First-principles data

[DFT-r2SCAN] HfCuZn in P-62m, (10-10) surface, 5.8 Å film: vacuum work function = 3.85 eV
[HSE06+D3] ordered Hf0.4Zr0.6Se2 in C2/m, no. 12, 2D sheet, thickness 1 layer: mean nearest-neighbor separation = 2.672 angstrom, geometric thickness (center to center of the outermost atoms) = 3.151 angstrom, unit cell dimension a = 3.766 angstrom, b = 32.61 angstrom
[DFT-r2SCAN] Ta2MoZn in P4/mmm, In substituting for Zn, 1 in 8: electronic DOS in a window of about ±0.4 eV centered on the Fermi energy = 0.434 states/eV per atom
[r2SCAN+SOC] Hf6VCN6 in I4/mmm, W substituting for Hf (site 3 of 3), 8.33% W: electronic DOS in a window of about ±0.4 eV centered on the Fermi energy = 0.385 states/eV per atom